Computed values

r2SCAN+rVV10 gives the reaction MoCl5 → MoCl4* + Cl* at a full inhibitor layer of pyridine (bound by pyridine → C5H4N* + ½ H2; 4.5 per nm²) on bare TiN(100) surface (1.78 nm² surface unit cell) (remark: not checked against measurements) an energy change of reaction from isolated reactants to adsorbed products of -3.00 eV. r2SCAN+rVV10//rev-vdW-DF2 predicts that the surface reaction CH3C(CH)CH2* + O* ⟶ CH3C(CH)CH* + OH* on the W(110) slab (remark: not checked against measurements) has a reaction energy for separately adsorbed reactants and products of 0.77 eV. rev-vdW-DF2//r2SCAN+rVV10 predicts that the reaction O-H* + HfCl4 → O-HfCl3* + HCl at a full inhibitor layer of butylphosphonic acid (bound by BuPO3H2 + OH* → PC4H10O3* + H2O; 5.4 per nm²), less one molecule per cell, on amorphous Al2O3 with 7.2 OH per nm² (1.11 nm² cell) (remark: not checked against measurements; one patch of a glass that a learned potential made; the reference layer relaxed to a lower form; the slab has a lower form) has a ΔEr for non-interacting reactants going to non-interacting products of 0.48 eV. rev-vdW-DF2 gives the elementary step ScBr3* + H* → ScBr2* + HBr* on Al/Sc-terminated Al3Sc(111) (remark: this method puts whole depositions too far uphill) a reaction energy for separately adsorbed reactants and products of 2.55 eV.